Compound; Space group; Case; Method; Remark; Result; expt.
ZrBr4; #13; -; r2SCAN+rVV10; -; net magnetization 0.00 μB per atom; -
GaCrGeS5; #13; -; r2SCAN+rVV10; the magnetic order is undecided; net magnetization 0.19 μB per atom; -
Ca2TaTe4; #2; -; r2SCAN; -; average volume per atom 32.0 A^3/atom; -
ZnPdF6; #148; -; r2SCAN; -; "density ρ 4.91 g/cm3; formation energy with respect to competing phases -78 meV per atom; cohesive energy Ec 3.23 eV atom⁻¹"; density = 4.9 g/cm³ (LiSbF6 type, X-ray)
BeO6; #122; -; HSE06; -; calculated band-gap energy 3.48 eV; -
Ca2CuSnGeAs; #186; -; r2SCAN; -; formation energy from the elements -0.73 eV atom⁻¹; -
NaFeAl4O8; #10; -; r2SCAN+U; -; net magnetization 0.00 μB per atom; -
Ba2SnMo2N4; #1; -; r2SCAN; -; "density ρ 5.14 g/cm3; formation energy with respect to competing phases 121 meV per atom; cohesive energy Ec 4.90 eV atom⁻¹; density of states at the Fermi energy 0.38 per eV per atom"; -
Li2FeF4; #12; -; r2SCAN+U; -; "density ρ 3.24 g/cm3; formation energy with respect to competing phases 106 meV per atom"; -
Ni4Pd11ZnSe2; #47; -; r2SCAN; -; formation energy from the elements -0.07 eV atom⁻¹; -
Cs12GaGe4NbS18; #8; start: r²SCAN; derived from DFT (r2SCAN); -; band gap of the r2SCAN starting point for G0W0 0.94 eV; -
Nb4Mn8AlSn3; #221; -; r2SCAN+rVV10; -; net magnetization 1.38 μB per atom; -